Crystal & Space group & Case & Functional & Result \\
\hline
orthorhombic NiSi & No. 62 & As_Si–N_Ni pair with N off-center, MnP-type structure, 96-site supercell, pair separation 3.21 Å, ideal site separation 3.93 Å, 1 shared host neighbour(s), N coordinated by 3 Si and 1 Ni & r²SCAN & change in the relaxation volume on pairing -0.1 Å³; largest displacement of a host atom 0.55 Å; Bader charge of As -0.11 e; shortest As-Ni distance 2.27 Å; displacement of As off the lattice site 0.08 Å; Bader charge of N -2.19 e \\
cubic Mo & No. 229 & pair of boron and carbon interstitials, supercell: 108 sites, separation: 2.87 Å, shared host neighbors: 2, Mo neighbors: 6 for B, 6 for C & r²SCAN & change in the relaxation volume on pairing -0.8 Å³; largest displacement of a host atom 0.46 Å; Bader charge of B -0.97 e; shortest B-Mo distance 2.00 Å; Bader charge of C -1.46 e; shortest C-Mo distance 1.97 Å \\
Ru & P63/mmc & Si-F pair (Si on Ru's site and F off-centre on a vacant Ru site), 96-site supercell, 2.91 Å apart, on lattice sites 2.71 Å apart, sharing 1 host neighbour, F beside 3 Ru & r²SCAN & change in the relaxation volume on pairing 0.2 Å³; largest displacement of a host atom 0.06 Å; Bader charge of Si 0.32 e; shortest Si-Ru distance 2.57 Å; displacement of Si off the lattice site 0.11 Å; Bader charge of F -0.68 e \\
Cu & Fm-3m & Ni-P pair (Ni on Cu's site and P on Cu's site), 108-site supercell, 2.29 Å apart, on lattice sites 2.53 Å apart, sharing 4 host neighbours & r²SCAN & change in the relaxation volume on pairing -0.2 Å³; largest displacement of a host atom 0.04 Å; Bader charge of Ni -0.03 e; shortest Ni-Cu distance 2.51 Å; displacement of Ni off the lattice site 0.09 Å; Bader charge of P -0.52 e \\
CuAl2 & I4/mcm & C-F pair (interstitial C and interstitial F), θ phase structure, 96-site supercell, 3.10 Å apart, sharing no host neighbours, C beside 4 Al, F beside 2 Al & r²SCAN & change in the relaxation volume on pairing -1.2 Å³; largest displacement of a host atom 0.40 Å; shortest C-Al distance 1.97 Å; shortest F-Al distance 1.81 Å \\